Calculated properties

[HSE06 ΔSCF on r2SCAN+rVV10 geometries] HfO2(-111) (monoclinic, clean surface), surface Hf atom (bonded to H and 6 O; 1.3 Å below the adsorbate-free surface's top heavy atom) beside reacted SiH3(NiPr2) (split into C6H16NSi (on O) and H (on Hf)), at a coverage of 0.76/nm² (remark: its lab check passed, but had no case like this; other products may be lower; less sure for a transition metal in a compound): ΔEB(Hf 4f7/2) relative to the substrate line = -0.28 eV
[HSE06 ΔSCF on r2SCAN+rVV10 geometries] amorphous SiO2 with 4.1 OH groups/nm², Hf atom (in C12H33HfN4; bonded to 4 N, and to 2 O of the surface) of reacted Hf(NEtMe)4 (turned into C12H33HfN4 (with H from the slab, on O)), at a coverage of 0.69/nm² (remark: not checked against measurements; one small patch, and a learned potential made the glass; the surface is metastable, as it has a lower form; other products may be lower; less sure for a transition metal in a compound): hafnium 4f7/2 photoemission binding-energy shift ΔEb, referenced to Hf bound to 4 N in tetrakis(ethylmethylamino)hafnium gas = 0.14 eV